First-principles data

r2SCAN with HSE06 band edges predicts that a Si-on-P antisite in chalcopyrite magnesium silicon diphosphide (I-42d, No. 122) has a photoluminescence linewidth at 300 K for recombination of a valence-band hole with the defect in charge state -1 of 0.29 eV.

r2SCAN with HSE06 band edges gives Be substituting for B in orthorhombic BBa2FN2 (Pnma, No. 62) an emission linewidth at 300 K for electron capture by the 0 charge state of 0.47 eV.

r2SCAN with HSE06 band edges predicts that interstitial Li in Nb2O2(SO4)3 (Pna21) has a photoluminescence linewidth at 300 K for recombination of a valence-band hole with the defect in charge state 0 of 0.54 eV.

r2SCAN with HSE06 band edges gives vanadium substituting for Cu in tetragonal AgCuGeHgS4 (I-4, No. 82) (remark: further charges may be stable) a photoluminescence linewidth at 300 K for recombination of a valence-band hole with the defect in charge state +1 of 0.32 eV.

r2SCAN with HSE06 band edges predicts that Al substituting for Sc in cubic ScF3 (scandium(III) fluoride) (Pm-3m, No. 221) has an emission linewidth at 300 K for electron capture by the +1 charge state of 1.04 eV.

r2SCAN+rVV10 with HSE06 band edges predicts that O on S's site in rock-salt SrS (Fm-3m) has an emission linewidth at 300 K for electron capture by the +1 charge state of 0.51 eV.

r2SCAN with HSE06 band edges gives Ti substituting for Al in zinc-blende aluminum monophosphide a photoluminescence linewidth at 300 K for recombination of a valence-band hole with the defect in charge state 0 of 0.26 eV.

r2SCAN+rVV10 with HSE06 band edges predicts that C substituting for N in h-boron nitride (remark: further charges may be stable; The perfect crystal gains by a distortion that a defect or a carrier set off in another calculation, so it is probably unstable at 0 K, and these numbers are for the undistorted form) has a photoluminescence linewidth at 300 K for recombination of a valence-band hole with the defect in charge state -1 of 0.54 eV.